r2SCAN+U+rVV10 shifted to the HSE06 gap gives ordered TiI0.5Br0.5Cl (space group Pmn21) a long-wavelength refractive index of 1.96, a high-frequency relative permittivity of 3.85, a n(589 nm) of 2.04, a long-wavelength birefringence of 0.100, a birefringence Δn at 589 nm of 0.164 and a direct absorption onset at α = 1 μm⁻¹ of 2.71 eV.
r2SCAN predicts that Sr4Cu3Zn (space group Pmm2) has a zz component of the Zn electric-field-gradient tensor in its principal axis system of 3.65 ×10²¹ V/m², a η of the EFG at Zn of 0.90, a magnitude of CQ(Zn) of 10.8 MHz and a highest Zn NQR frequency of 2.89 MHz.
r2SCAN+rVV10 gives KInAl2Cl8 (space group R-3) an effective hole mass parallel to the ab plane of 7.8 m_e and a c-axis hole mass mh,c of 42 m_e.
r2SCAN gives Pd5Pt4Ag (space group P4/mmm) a number of electrons in occupied 4d states per Pd atom of 9.3, an occupied Pd 4d band center relative to the Fermi level of -2.64 eV, a number of electrons in occupied 5d states per Pt atom of 8.9, an occupied Pt 5d band center relative to the Fermi level of -3.11 eV, a number of electrons in occupied 4d states per Ag atom of 9.8 and an occupied Ag 4d band center relative to the Fermi level of -4.29 eV.